Vanadium replacing B in cubic boron arsenide in F-43m was studied in r²SCAN, where its V–B nearest-neighbour bond length for charge 0 equals 2.14 Å, its V off-site displacement, q = 0 equals 1.95 Å, its V–B nearest-neighbour bond length for charge -1 equals 2.22 Å and its V off-site displacement, q = -1 equals 1.88 Å.